[RPBE//r²SCAN+rVV10] OH-terminated amorphous SiO₂ (4.1 OH/nm²), reaction O-H* + SiMe3(NMe2) → O-SiMe3* + HNMe2 (first ligand exchange), 1.45 nm² supercell (remark: r2SCAN+rVV10 missed its lab check on barriers; a barrierless path may exist; a higher saddle may lie on the way; one patch of a glass that a learned potential made; the saddle covers only a later part of the step): energy barrier from a local minimum to a saddle point, largest along the path = 0.89 eV
[RPBE//r²SCAN+rVV10] Si(100)-(2×1), with one H on each dimer atom, etch step (*Si)2SiI2 → the surface without it + SiI2(g) (SiI2 leaving; once the site has reacted with 1 HI), 1.18 nm² cell (remark: r2SCAN+rVV10 missed its lab check on barriers; no saddle was found): E_act = 1.40 eV